DFT results

According to r2SCAN+rVV10, Si0.5Ge0.5(100)-(2×1), with one H on each dimer atom, after adsorbing 0.8 HCl per nm² (1.23 nm² cell) (remark: a rebuilt layer, which a real surface needn't reach; from a provisional projection; one random arrangement of the alloy) has a mean ICOHP of the intact back bonds to Ge, Si before the modification (surface Si bonded to 1 Cl of the added atoms) of -5.34 eV and a mean ICOHP of the intact back bonds to Ge, Si after the modification (surface Si bonded to 1 Cl of the added atoms) of -5.30 eV.